First-principles data

- clean GaN (101̄0), neutral As atom on N's site, periodic surface cell, 1.32 nm²: HSE06-D3(BJ)//r2SCAN+rVV10 (remark: r2SCAN+rVV10 missed its lab check) segregation energy from the sixth atomic layer to the top atomic layer (negative if favourable) -2.96 eV, segregation energy from the sixth atomic layer to the second atomic layer (negative if favourable) -0.78 eV, segregation energy from the sixth atomic layer to the third atomic layer (negative if favourable) -0.38 eV, segregation energy from the sixth atomic layer to the fourth atomic layer (negative if favourable) -0.08 eV
- cubic AlSb (space group F4̄3m), Sb on Al's site at the Sb core of the 30° Shockley partial, Burgers vector 1/6⟨112⟩, line along ⟨110⟩, glide plane (111), core structure: glide set, with its core atoms paired along the line, one defect per 17.5 Å of line: HSE06 on r2SCAN geometries (remark: the same calculation in r2SCAN missed its lab check in Si; includes the potential of a charged line, which depends on the cell) binding energy to the dislocation (positive if they attract, Fermi level 0.14 eV above the valence band) -0.09 eV, binding energy to the dislocation (positive if they attract, Fermi level 1.01 eV above the valence band) 1.09 eV